Computed values

Task: estimate the HSE result for Sr2AsCl (R-3m) (+1% biaxial strain in the (0001) plane).
Answer: calculated minimum direct band gap 2.061 eV

Task: estimate the GGA-PBEsol result for Ag2CdGeSe2Te2 (Fmm2).
Answer: arithmetic mean of the Voigt and Reuss shear moduli 14.16 GPa, polycrystalline Young's modulus (Hill) 38.86 GPa, νH 0.372, longitudinal sound velocity vl (polycrystalline) 3.416 km/s, isotropic aggregate VS 1.542 km/s and ΘD (elastic) 169.8 K

Q: What does r²SCAN give for Al2LaSb (P4/mmm, No. 123)?
A: The mass density is 5.416 g/cm3, the average nearest-neighbour interatomic distance is 3.240 Å, the a is 4.582 Å, the lattice parameter c is 4.595 Å and the average Al-site bond length (12 nearest neighbors) is 3.243 Å.

Task: estimate the MACE-MPA-0 (machine-learned potential) result for CaO3Sn (R-3, No. 148).
Answer: formation enthalpy -2.42 eV atom⁻¹

Q: What does GGA-PBEsol give for MoNb (Amm2, No. 38)?
A: The K0 is 231 GPa.

Q: What does r²SCAN give for Ag3Zn (Pm-3m)?
A: The λe-ph is 0.294 and the electron mean free path at 300 K is 19.63 nm.

Task: estimate the PET-MAD-S 1.6 (machine-learned potential) result for Ba4OTe3 (Pm-3m, No. 221).
Answer: volume 39.5 Å³ per atom

Q: What does GGA-PBEsol give for In2BN2P (Imm2)?
A: The arithmetic mean of the Voigt and Reuss shear moduli is 64.64 GPa, the polycrystalline Young's modulus (Hill) is 167.6 GPa, the νH is 0.296, the longitudinal sound velocity vl (polycrystalline) is 6.167 km/s, the isotropic aggregate VS is 3.318 km/s and the ΘD (elastic) is 456.4 K.

Task: estimate the r²SCAN result for Ga2La3 (I4/mmm, No. 139) (cell parameters taken from La3Cd2) (remark: without LO-TO splitting).
Answer: maximum zone-center phonon frequency (no LO-TO splitting) 112 cm^-1

Q: What does GGA-PBEsol give for Cd2Mg4OSTe4 (C2, No. 5)?
A: The lowest ω_opt(Γ) (< 0 if imaginary) is 29.68 cm^-1.

Q: What does HSE12s give for AlCSc2Zr (P4/mmm, No. 123)?
A: The average DOS within approximately ±0.2 eV of the Fermi level is 0.334 states/eV per atom.

Task: estimate the GGA-PBEsol result for Cd4MgSe5 (I-4m2, No. 119) (remark: doubtful).
Answer: static dielectric constant 10.4

Task: estimate the GGA-PBEsol result for HfZr2Nb6Mo3 (Cmmm).
Answer: longitudinal sound velocity vl (polycrystalline) 4.939 km/s, isotropic aggregate VS 2.267 km/s and ΘD (elastic) 290.9 K

Q: What does TPSS give for CuNiPdSi (I-4m2, No. 119)?
A: The calculated energy gap is 0.00 eV.

Task: estimate the GGA-PBEsol result for TiHfSb (I4mm).
Answer: formation enthalpy -0.45 eV atom⁻¹

Task: estimate the HSE result for NiPt2W (I-4m2, No. 119).
Answer: formation enthalpy -0.19 eV atom⁻¹